DFT results

freestanding (011)-oriented Hf$_{0.5}$Zr$_{0.5}$O$_{2}$ thin film 12 cation layers thick, cut from the ferroelectric orthorhombic Pca2_1 phase, polar axis c, Hf and Zr in alternate planes, with 3 H2O taken up on each face and 1 × (H⁺ taken off on the positive face and H⁺ added on the negative face) per 37 Å² cell
functional: r2SCAN+rVV10
remark: not checked against measurements
cation interlayer distance d_7,8, counted from the positive polar face: 1.774 Å
cation interlayer distance d_8,9, counted from the positive polar face: 1.797 Å
cation interlayer distance d_9,10, counted from the positive polar face: 1.774 Å
cation interlayer distance d_10,11, counted from the positive polar face: 1.813 Å
cation interlayer distance d_11,12, counted from the positive polar face: 1.707 Å